Computed values

When WS2 with 10^15.8 tantalum dopant atoms per cubic centimetre, synthesized at 1100 °C with the anion share set to 0.7 is calculated with VASP (PBEsol with hybrid band edges) (remark: an upper limit), the log10 of the compensating charge per cm³ is 12.